Simulation summary

Q: What does DFT-PBEsol give for gallium-doped wurtzite Al0.67Sc0.33N (16.7% of cation sites) ((0001) film, -2% biaxial strain, one Al24Sc16Ga8N48 SQS) (remark: not checked against measurements)?
A: The lattice constant a is 3.208 Å and the lattice constant c is 5.161 Å.

Q: What does B2GP-PLYP-D3(BJ)//ωB97X-D3(BJ) give for gaseous ZrCl3(SMe) (name: trichloro(methanethiolato)zirconium) (remark: not checked against measurements)?
A: The vertical ionization energy is 9.78 eV, the adiabatic ionization energy is 9.19 eV, the vertical electron affinity is 0.85 eV, the adiabatic electron affinity is 1.40 eV and the anion vertical detachment energy is 1.83 eV.

Q: What does HSE06+rVV10 on r2SCAN+rVV10 geometries give for an isolated Rh atom on unsupported graphene with a 21.8° tilt GB made up of five- and seven-membered rings (remark: the same calculation in r2SCAN+rVV10 missed its lab check)?
A: The binding energy (at its deepest site, against the free atom, positive if bound) is 1.65 eV, the energy relative to the free atom (at the transition state for passing through) is 4.43 eV, the energy relative to an adatom on the pristine sheet (at its deepest site) is -0.38 eV and the energy relative to an adatom on the pristine sheet (at the transition state for passing through) is 5.70 eV.

Q: What does HSE06 ΔSCF on r2SCAN geometries give for an O atom (neighbours Ga at 1.85 Å (which has 4 O), Ga at 1.95 Å (5 O), Zn at 2.10 Å (4 O), In at 2.24 Å (5 O); 2.92 Å from the defect) at an O vacancy (charge +2; the missing O was bonded to 2 In and 1 Ga; nearest metals In at 2.6 Å, In at 2.6 Å, Zn at 2.8 Å, In at 2.9 Å and Ga at 3.1 Å) in amorphous InGaZnO4 (cooled at 270 K/ps) (remark: not checked against measurements; a learned potential made the glass; without the cell's charged background, about 0.2 eV higher per unit of positive charge)?
A: The core-level O 1s binding-energy shift (relative to its element's mean in the defect-free film) is 1.47 eV.